- InGaZnO4 (amorphous), In atom (bonded to 6 O; to 5 O without the defect; 3.92 Å from the defect) at an O vacancy (charge +2; the missing O was bonded to 1 In and 3 Zn; nearest metals Zn at 2.0 Å, In at 2.2 Å, Zn at 2.4 Å, Zn at 2.7 Å and Zn at 3.3 Å): LAK on r2SCAN geometries (remark: such values missed their lab check, which had only other elements; a learned potential made the glass; includes a lasting rearrangement of the glass) quadrupole coupling C_Q of ¹¹⁵In 217 MHz